Computed values

formula & symmetry & functional & result \\
\hline
monoclinic barium tin oxide (BaSnO$_3$) & P2$_1$/c, monoclinic & r2SCAN & NN Sn–O separation 1.99 Å; NN Ba–O separation 2.58 Å \\
tetragonal Ti$_3$In$_2$Al intermetallic & P4/mmm, tetragonal & r2SCAN & NN Ti–Al separation 2.81 Å; shortest In–In bond length 2.93 Å; shortest Ti–Ti bond length 2.93 Å \\